PBEsol run on tetragonal SrCaO₂ (space group P4/mmm) finished: isotropic shear modulus μ (Hill approximation) = 67.34 GPa, E_VRH = 165.8 GPa, second-order elastic constant C11 = 189.8 GPa, second-order elastic constant C12 = 64.79 GPa, second-order elastic constant C13 = 53.16 GPa